We ran PBEsol ΔSCF on r2SCAN+rVV10 geometries on a C atom (in C9H17N2O3Ti; bonded to H, 2 C and Ti) of the adsorbed product of the step O-Ti(C5H5)(NMe2)2* + O3 → O-Ti(NMe2)2(C5H5O3)* (earlier: TiCp(NMe2)3 binds at O-H and loses NMe2 as HNMe2) on SiO$_{2}$(101) (α-cristobalite, single SiOH: 4.9 nm⁻²) (adsorbate coverage of 0.61 per nm²) (remark: not checked against measurements; the product may have lower forms) and found that its core-level C 1s binding-energy shift (relative to C bonded to H, 2 C and Ti in gaseous TiCp(NMe2)3) is -0.26 eV.

We ran DD-r2SCAN on H at an interstitial site adjacent to a Zr-for-Al substitution in corundum (aluminum oxide) (lowest-energy configuration for each charge state) (remark: not checked against measurements) and found that its acceptor ionization energy (−1/0) is 8.12 eV, its pressure dependence of the (0/-1) level above E$_{V}$, d(E$_{T}$ − E$_{V}$)/dP is 16 meV/GPa and its pressure coefficient of the (0/-1) transition level relative to the conduction band, as depth below the CBM is 34 meV/GPa.

When an ordered monolayer of the phosphonic acid C12H27O3P (R-PO(OH)2 → RPO3H* + ½ H2, R = dodecyl) on bare Ti(0001) (4.49 molecules per nm², 1 per cell) is calculated with optB88-vdW on rev-vdW-DF2 geometries (remark: this kind of calculation missed its lab check; r2SCAN+rVV10's magnetism here may be an artefact; such changes were mostly too negative; noisy by about 0.05 eV; without spin, though the layer may be magnetic), the work function change upon coating is -2.13 eV.

When a single gold adatom at the B-type step edge, with its triangular microfacet, on ruthenium (0001) is calculated with r2SCAN+rVV10 (remark: this method missed its lab check on metal adatoms; the slab's magnetism may be an artefact), the E$_{ads}$(step foot) relative to the gas-phase atom (negative = exothermic) is -4.254 eV.

When a surface Hf atom (bonded to 6 O, and to F of the adsorbate; 3.3 Å below the adsorbate-free surface's top heavy atom; one of 2 alike) beside intact adsorbed TaF5 on amorphous HfO2 with 6.7 OH per nm² (coverage 0.84 per nm²) is calculated with HSE06 ΔSCF on r2SCAN+rVV10 geometries (remark: its lab check passed, but had no case like this; one small patch, and a learned potential made the glass; its calibration, in a metal, may not carry over; less sure for a transition metal in a compound), the BE(Hf 4f7/2) relative to E$_{vac}$ of the surface prior to adsorption (single-line experimental calibration) is 20.78 eV.

We ran CCSD(T)//ωB97X-D3(BJ) on the gas-phase DEA channel PtBr$_{2}$(CO)$_{2}$ + e⁻ → PtBr$_{2}$(CO)⁻ + CO (remark: not checked against measurements) and found that its 0 K thermochemical threshold energy is -1.53 eV.

When gaseous Si(O)HBr (name: bromohydridooxosilicon) is calculated with binary-encounter-Bethe (BEB) theory on G0W0 levels//ωB97X-D3(BJ) (remark: not checked against measurements), the electron-impact total ionization cross section (TICS) at 100 eV is 8.51 Å², the electron-impact total ionization cross section (TICS) at 200 eV is 6.66 Å², the electron-impact total ionization cross section (TICS) at 500 eV is 3.86 Å² and the electron-impact total ionization cross section (TICS) at 1000 eV is 2.33 Å².

We ran rev-vdW-DF2 on inward diffusion of H at the Al-terminated θ-CuAl2(001) surface (the most weakly bound atom of an adsorbed layer of 9.6 H atoms/nm² (7 per cell), with the others left on the surface, from its most stable site up to 2.15 Å deep to that 2.15 to 5 Å deep) (remark: not checked against measurements; a lower minimum on the outer side makes the barrier from there higher; the saddle leads to a state with another adatom moved; not the effective barrier, as the route passes a lower minimum that would trap the atom) and found that its E$_{TS}$ − E$_{IS}$ without zero-point energy is 0.55 eV.